First-principles data

Formula, Space group, Case, Method, Remark, Result
MoSn2S4Se2, C2/m, "(001)-plane biaxial strain: +2%, cell clamped out of plane", r2SCAN+rVV10, -, "DOS within ~0.2 eV of E_F 0.260 states/eV per atom; spin polarisation of the electronic states near the Fermi level 80.80 %; maximum atom-resolved spin moment 1.733 μ_B; energy difference ΔE with respect to the unstrained lattice 8.470 meV atom⁻¹; average in-plane normal stress (+ tensile, − compressive) 2.689 GPa"
Pd2CoSn, F-43m, -, PBEsol+SOC, -, DOS within ~0.2 eV of E_F 1.207 states/eV per atom; maximum atom-resolved spin moment 1.278 μ_B; max. abs. orbital moment on a single atom 0.122 μ_B
NiAu2Sn4, R-3m, in the PdAu2Sn4 lattice, GGA-PBEsol, -, DOS within ~0.2 eV of E_F 0.467 states/eV per atom
Sc3RuIr2Pb3, P-62m, -, vdW-DF-cx, doubtful, DOS within ~0.2 eV of E_F 0.518 states/eV per atom
Tl2SbBi, P-4m2, -, rSCAN, -, DOS within ~0.2 eV of E_F 0.154 states/eV per atom; average Fermi velocity 5.126 10⁵ m/s
MgCu2-type HfMo2, -, -, AM05, "doubtful: the average over energy may be far from the value at the Fermi level itself, and can even change the other way", DOS within ~0.2 eV of E_F 0.524 states/eV per atom
RuCoNi2, Imm2, +1.5% uniaxial strain along [001], r²SCAN, -, DOS within ~0.2 eV of E_F 0.909 states/eV per atom; average Fermi velocity 2.967 10⁵ m/s; spin polarisation of the electronic states near the Fermi level -54.58 %; maximum atom-resolved spin moment 1.889 μ_B
ZrCo5, F-43m, -1.2% uniaxial strain along [111], r²SCAN, -, DOS within ~0.2 eV of E_F 1.100 states/eV per atom; spin polarisation of the electronic states near the Fermi level -62.74 %; maximum atom-resolved spin moment 1.885 μ_B; local orbital moment on the most magnetic species 0.084 μ_B; energy difference ΔE with respect to the unstrained lattice 1.335 meV atom⁻¹; uniaxial stress (tension positive) -2.797 GPa